Computed values

formula & space group & theory & result \\
\hline
LuRuB4 & Pbam & DFT (r2SCAN) & absolute value of the nuclear quadrupole coupling constant of ruthenium 55.1 MHz; highest NQR transition frequency for Ru 15.7 MHz \\
tetragonal TaTiMg & P4/nmm & DFT (r2SCAN) & shear modulus μ 47.4 GPa; Young's modulus 120 GPa; Poisson ratio (ν) 0.26; crystallographic density Dx 7.29 g/cm3; bulk modulus 81.7 GPa; universal anisotropy index A^U 1.5 \\
orthorhombic PaCuPb2S5 & Cmc2_1 & hybrid DFT (HSE06) & calculated Eg (direct) 1.98 eV; calculated band gap with SOC 1.44 eV; calculated smallest direct gap including spin–orbit coupling (SOC) 1.67 eV \\
monoclinic In5Ag2Y4 & P2/m & DFT (r2SCAN) & Ag–Ag nearest-neighbor distance 2.78 Å; nearest-neighbour Ag–In distance 2.91 Å; In–In nearest-neighbor distance 3.04 Å; nearest-neighbour Y–Ag distance 3.07 Å \\
tetragonal WCaLiF8 & I-4 & hybrid DFT (HSE06) & calculated energy gap 3.47 eV \\
monoclinic LuBr2Cl & C2/m & r2SCAN+rVV10 & V/N 31.6 A^3/atom \\
monoclinic Na2H2P2O7·6H2O & C2/c & r2SCAN+rVV10 & Pugh's ductility index (B/G) 2.10; P-wave velocity VP 5.05 km s⁻¹; vt 2.73 km s⁻¹; mean sound speed 3.04 km s⁻¹; Debye temp. 437 K; κph,min 1.4 W/m·K \\
tetragonal Co4YBaP4 & P4/mmm & DFT (r2SCAN) & average Bader charge of Ba 1.30 e; average Bader charge of Y 1.72 e; average Bader charge of Co 0.07 e; average Bader charge of P -0.83 e \\